Calculated properties

At the rev-vdW-DF2 level, the band of the rock of CH3 bonded to Si (mixed with the antisymmetric Si-C stretch of CH3 bonded to Si; the 2nd highest in wavenumber of 3 such; 2 modes per cell) at the reacting site after the step SiMe3(NMe2) → SiMe3* + NMe2* on bare Cu(111) (0.9 nm² cell) (remark: such values missed their lab check in r2SCAN+rVV10; the product may have lower forms) shows an intensity-weighted band centre (harmonic) of 710 cm-1.
According to rev-vdW-DF2, the band of the Si-H stretch of SiH bonded to three Si (4 modes per cell) at the reacting site after the step Si-H* + Ru(EtCp)(dmpd) → Si-Ru(EtCp)* + Hdmpd (dmpd = 2,4-dimethylpentadienyl) on H/Si(100)-(2×1) at 1 ML coverage (one H on each dimerized Si) (1.2 nm² supercell) (remark: the product may have lower forms) has an intensity-weighted band centre (harmonic) of 2056 cm-1.